Computed values

According to DFT-HSE06, H at an interstitial site next to substitutional Au (Hᵢ–Au_Si) in Si (charge 0, spin 1, about Cs symmetry, nucleus: Si with 4 Si at 2.35 to 2.36 Å, 3.77 Å from the atom with the most spin, mean of 2 alike) (remark: the ground state is unsure; the isotropic part lacks core polarization) has a Fermi-contact hyperfine coupling a for silicon-29 of -9.71 MHz and a ²⁹Si anisotropic HFCC A_aniso (A∥ = A_iso + 2A_aniso) of -2.27 MHz.